{"compound": "Rb3K3OTe2", "space_group": "Fmm2, orthorhombic", "method": "HSE", "remark": "doubtful: it includes the strain energy of another functional's geometry", "ΔE_mix vs. Fm-3m Rb6OTe2 and Fm-3m K6OTe2 [meV per atom]": 3.752}
{"compound": "Al5P3BiSb", "space_group": "R3m, rhombohedral", "system": "+1.8% shear strain between [1-100] and [0001]", "method": "r²SCAN", "remark": "without LO-TO splitting", "maximum zone-center phonon frequency (no LO-TO splitting) [cm⁻¹]": 443}
{"compound": "ScGaAlN3", "space_group": "P3m1", "method": "GGA-PBEsol", "atomic volume [A^3/atom]": 10}
{"compound": "tetragonal copper nitroprusside (FeCuC5N6O)", "system": "+2.4% biaxial strain in the (001) plane", "method": "SevenNet-l3i5+D3(BJ) (machine-learned potential)", "remark": "doubtful: it relaxed to a cell whose proportions differ from the given one's by over 8%", "strain energy per atom [meV per atom]": -4.388, "average in-plane stress (σ_xx + σ_yy)/2 (tensile > 0) [GPa]": 0.464}
{"compound": "KAgZnSeS", "space_group": "P-1, triclinic", "method": "GGA-PBEsol", "remark": "doubtful: it relaxed to a cell whose proportions differ from the given one's by over 8%", "reciprocal of the direction-averaged inverse hole effective mass [m_0]": 0.529, "Hill shear modulus [GPa]": 8.33, "E_VRH [GPa]": 22.35, "Poisson's ratio from the Hill-averaged bulk and shear moduli": 0.342, "isotropic aggregate V_P [km/s]": 2.828}
{"compound": "In5Ga2As3Sb4", "space_group": "R3m, rhombohedral", "method": "LC-ωPBE", "computed smallest direct gap [eV]": 3.128}
{"compound": "MgOBr", "space_group": "C2/m, monoclinic", "method": "DFT-LDA", "remark": "without LO-TO splitting", "maximum zone-center phonon frequency (no LO-TO splitting) [cm⁻¹]": 926}
{"compound": "TiIrMgAl", "space_group": "F-43m, cubic", "method": "r²SCAN", "mass density [g/cc]": 8.061, "average nearest-neighbor distance [Å]": 2.691, "a [Å]": 6.215, "mean bond length between the Mg site and its 8 nearest neighbours [Å]": 2.691}
{"compound": "KNaBa2Br6", "space_group": "R3, rhombohedral", "method": "GGA-PBEsol", "computed smallest direct gap [eV]": 4.496}
{"compound": "LiAgF2", "space_group": "R-3m, rhombohedral", "method": "GGA-PBEsol", "computed smallest direct gap [eV]": 3.101}
{"compound": "Hg7S5Te2", "space_group": "R3m, rhombohedral", "system": "on the lattice of Cd7S5Te2", "method": "HSE", "computed band gap [eV]": 0.0}
{"compound": "CdHfAs2", "space_group": "R-3m, rhombohedral", "method": "r²SCAN", "remark": "without LO-TO splitting", "maximum zone-center phonon frequency (no LO-TO splitting) [cm⁻¹]": 196}
{"compound": "AuNiO2", "space_group": "P63/mmc", "method": "PBEsol+SOC", "electronic density of states near the Fermi level (within about 0.2 eV) [states/eV per atom]": 0.538, "highest spin magnetic moment among all atomic sites [μB]": 0.743, "maximum absolute local orbital moment [μB]": 0.060}
{"compound": "GaAl2BSb4", "space_group": "R3m, rhombohedral", "method": "r²SCAN", "atomic volume [A^3/atom]": 27}
{"compound": "Fr2NaGaCl5F", "space_group": "I4mm, tetragonal", "method": "r²SCAN", "atomic volume [A^3/atom]": 27}
{"compound": "Na2MgSnSe4", "space_group": "I-4, tetragonal", "system": "at 1.5 GPa", "method": "r²SCAN", "atomic volume [A^3/atom]": 27}